First-principles data

rev-vdW-DF2 run on α-cristobalite SiO2(101) slab bearing 4.9 single silanols (≡Si-OH) per square nanometer of surface, band of the antisymmetric Ru-C stretch of CH bonded to two C and Ru (one mode per cell) at the reacting site after the step O-H* + Ru(EtCp)(dmpd) → O-Ru(EtCp)* + Hdmpd (dmpd = 2,4-dimethylpentadienyl), 1.6 nm² surface cell (remark: not checked against measurements; the product may have lower forms) finished: out-of-plane IR intensity per cell = 2.0 km/mol